Computed values

r²SCAN on HSE06 geometries predicts that Ir on Al's site in α-Al2O3 [R-3c] (charge +3, spin 3/2, about C3 symmetry, nucleus: Al with 6 O at 1.78 to 2.12 Å, 2.92 Å from the atom with the most spin, mean of 3 alike) has a ²⁷Al nuclear quadrupole coupling constant (NQCC) of -4.22 MHz and a Voronoi atomic spin population ρ of 0.003 electrons.
DD-PBE0 on HSE06 geometries predicts that a Na substitutional on Al in wurtzite AlN (charge +2, spin 1, about C3v symmetry, nucleus: Al with 4 N at 1.86 to 1.92 Å, 1.92 Å from the atom with the most spin, mean of 3 alike) (remark: the ground state is unsure; may be spin-contaminated) has a ²⁷Al nuclear quadrupole coupling constant (NQCC) of 7.19 MHz and a Voronoi atomic spin population ρ of -0.002 electrons.
DD-PBE0 on HSE06 geometries predicts that an Al substitutional next to a S substitutional in diamond-cubic Ge (at the measured lattice, charge 0, spin 1/2, about C3v symmetry, nucleus: Al with 1 S at 2.41 Å and 3 Ge at 2.46 Å, part of the defect, 3.95 Å from the atom with the most spin) (remark: the cell is far too small for this state; sensitive to the k-mesh) has a ²⁷Al nuclear quadrupole coupling constant (NQCC) of 12.3 MHz and a Voronoi atomic spin population ρ of 0.013 electrons.
PBEsol on HSE06 geometries predicts that Al on C's site next to O on C's site in C [Fd-3m] (charge -2, spin 1/2, about C1 symmetry, nucleus: Al with 1 O at 1.64 Å and 4 C at 1.81 to 2.21 Å, part of the defect, 2.5 Å from the atom with the most spin) has a ²⁷Al nuclear quadrupole coupling constant (NQCC) of -13.9 MHz and a Voronoi atomic spin population ρ of 0.010 electrons.